Calculated properties

Q: What does HSE06 ΔSCF on r²SCAN+rVV10 geometries give for a Hf atom (bonded to 4 F, and to 3 O of the surface) of intact adsorbed HfF4 on a-HfO<sub>2</sub> functionalized with OH at 6.7 groups/nm² (coverage 0.84 per nm²) (remark: its lab check passed, but had no case like this; one small patch, and a learned potential made the glass; its calibration, in a metal, may not carry over; less sure for a transition metal in a compound)?
A: The Hf 4f7/2 binding energy (referenced to the vacuum level of the adsorbate-free surface, calibrated to one measured line) is 22.01 eV.